Computed values

ZrBrCl, nanosheet
functional: LDA
CBM depth below vacuum: 4.15 eV

GeTe2 (110) surface [I-42d, No. 122], 8.3 Å film
functional: HSE06
CBM depth below vacuum: 4.03 eV

Sn2SSe3 [R-3m, No. 166], nanosheet, 1 layer
functional: r2SCAN+D3(BJ)
CBM depth below vacuum: 5.32 eV

InSe2 [C2/m, No. 12], nanosheet, 1 layer
functional: HLE16
CBM depth below vacuum: 6.06 eV

Rb2CrCl4 (100) surface [I4/mmm, No. 139], 5.0 Å film
functional: HSE06
CBM depth below vacuum: 2.77 eV

Ti2Ni2AlBi (110) surface [I-42d, No. 122], 4.1 Å film
functional: r²SCAN
CBM depth below vacuum: 3.99 eV

LaAuS2 (001) surface [Pmma, No. 51], 17.3 Å film
functional: r2SCAN+rVV10+SOC
CBM depth below vacuum: 3.89 eV

Cd2SSe (001) surface [Pmmn, No. 59], 7.8 Å film
functional: r²SCAN
CBM depth below vacuum: 4.83 eV

K2SnBr4 (100) surface [C2/m, No. 12], 6.2 Å film
functional: r²SCAN
CBM depth below vacuum: 2.06 eV

KNa2VSe4, film with its surfaces parallel to the (100) planes, about 11 Å thick (on the ordered crystal's own axes)
functional: HSE06
CBM depth below vacuum: 4.21 eV

B3NPAs (010) surface [Cm, No. 8], 7.4 Å film
functional: SG4
CBM depth below vacuum: 4.32 eV

Ba3RhC3N3 (0001) surface [P63/m, No. 176], 11.5 Å film
functional: r²SCAN
CBM depth below vacuum: 1.76 eV

ScPb2BiO6 (010) surface [P21/c, No. 14], 11.7 Å film
functional: N12
CBM depth below vacuum: 4.45 eV

wurtzite-derived Mg2SbN3 (110) surface, 5.1 Å film
functional: r²SCAN
CBM depth below vacuum: 4.26 eV

SrWGaO5 (010) surface [C2/c, No. 15], 9.1 Å film
functional: HSE06
CBM depth below vacuum: 3.27 eV

SrP2 (001) surface [P21/c, No. 14], 8.9 Å film
functional: LDA
remark: doubtful: the cells may differ in a second way, such as a distortion that only some of them made, so their differences needn't come from the stated change
CBM depth below vacuum: 3.44 eV